Computed values

Within PET-OMAD-S (machine-learned potential), CuTiGe [P6₃mc] is found to have a formation energy of -0.47 eV per atom.
LaCoC₂ [Cc] was studied in SCAN (remark: doubtful: it includes the strain energy of another functional's geometry), where its formation energy equals -0.36 eV per atom.
Y6Al2N [Fm-3m] was studied in DFT (PBEsol), where its formation energy equals -0.62 eV per atom.
Within N12, BaGa₃Al [I4mm] (remark: doubtful: it includes the strain energy of another functional's geometry) is found to have a formation energy of -0.40 eV per atom.
HfSe₃ [P2₁/m] was studied in rVV10, where its formation energy equals -0.95 eV per atom.
Within SevenNet-l3i5 (machine-learned potential), Fe₄Ge [I4/m] (remark: doubtful: it relaxed to a cell whose proportions differ from the given one's by over 8%) is found to have a formation energy of -0.13 eV per atom.
Within hybrid DFT (HSE06), Be₂GeSiAs₃P [P1] is found to have a formation energy of -0.31 eV per atom.
Within DFT (PBEsol), HfSiC₂ [Pmc2₁] is found to have a formation energy of -0.13 eV per atom.
Mg₃PdAl [Pmmn] was studied in DFT (PBEsol), where its formation energy equals -0.32 eV per atom.
WPd₅Cu₄ [P4/mmm] was studied in r²SCAN+SOC (remark: doubtful: it includes the strain energy of another functional's geometry), where its formation energy equals -0.08 eV per atom.
La₅TlSe₂S₂ [Cm] was studied in BLYP (remark: doubtful: it includes the strain energy of another functional's geometry), where its formation energy equals -1.73 eV per atom.
Within DFT (LDA), Ra2PdO3 [Immm] (remark: doubtful: it includes the strain energy of another functional's geometry) is found to have a formation energy of -2.17 eV per atom.
Ca₂RuZn₆ [P3̄m1] was studied in hybrid DFT (HSE06) (remark: doubtful: it includes the strain energy of another functional's geometry), where its formation energy equals -0.18 eV per atom.
Mg₂Zn₃Ga₄ [Fmmm] was studied in DFT (r2SCAN), where its formation energy equals -0.02 eV per atom.
Within DFT (r2SCAN), TaPd₂Zn [P4/mmm] is found to have a formation energy of -0.45 eV per atom.
Within hybrid DFT (HSE06), Y₃Rh₂Sn [P4/mmm] (remark: doubtful: it includes the strain energy of another functional's geometry) is found to have a formation energy of -0.94 eV per atom.